DFT results

Compound, Symmetry, System, Functional, Remark, ε(0)
CuCsC₂, P4₂/mmc, uniaxial strain ε = +1.5% along [110], PBEsol, -, 7.3
CdNa₂SSe, Cm, -, PBEsol, doubtful, 11.8
Ga₂SeTe₂, Cc, -1% isotropic strain within the (010) plane, r²SCAN, -, 11.5
CdP₂, Pna2₁, -, r²SCAN+D3(BJ)-ATM, -, 10.5